At the N12 level, BaZn3O4 in Cmmm shows a lowest q = 0 optical phonon frequency ν_opt (minus sign if imaginary) of -67.42 cm-1. According to HSE06 hybrid DFT, BaAg2AlSn in Imm2 has a density of states within about 0.2 eV of the Fermi energy of 0.316 states/eV per atom. At the DFT (PBEsol) level, CsBa2O6I in R3 (remark: doubtful) shows a volume of 19.9 Å^3/atom. At the SevenNet-l3i5 (machine-learned potential) level, NbMo2 in Fd-3m shows a bulk modulus K of 246 GPa. According to DFT (PBEsol), Sn2Pb3Se2Te3 in R3m (-1.6% [1-100] uniaxial strain) (remark: without LO-TO splitting) has an ω_max(Γ) of 143 cm-1. According to BEEF-vdW, FeIrSi8 in Cmmm has a volume of 15.1 Å^3/atom. According to HSE06 hybrid DFT, Sc6HfZrCu4 in I4/mmm has a density of states within about 0.4 eV of the Fermi energy of 0.732 states/eV per atom and a mixing energy relative to Sc3HfCu2 and Sc3ZrCu2 in the P4/mmm structure of -0.590 meV/atom. According to HSE06 hybrid DFT, ScInSe2 in P63/mmc has a unit-cell parameter a of 3.905 Å, a unit cell dimension c of 15.44 Å, a mass density of 5.174 g/cm^3, an average nearest-neighbour interatomic distance of 2.852 Å, a shortest Sc–neighbor distance in the first coordination shell of 2.720 Å and a maximum first-shell bond length around scandium of 2.720 Å. At the rev-vdW-DF2 level, Mg4IrPtSi2 in P-6m2 shows a density of states within about 0.2 eV of the Fermi energy of 0.165 states/eV per atom. According to rev-vdW-DF2, ordered Hf0.5Zr0.5S1.5Te0.5 in P3m1 has a calculated Eg of 0.00 eV. At the r2SCAN meta-GGA level, Ba3MgCd2O6 in C2 shows a highest zone-center phonon frequency of the computed cell of 598.1 cm-1 and a mixing energy relative to BaMgO2 and BaCdO2 in the P3121 structure of 0.963 meV/atom. According to DFT (PBEsol), Ta2NbIr in Fm-3m (remark: without LO-TO splitting) has an ω_max(Γ) of 236 cm-1.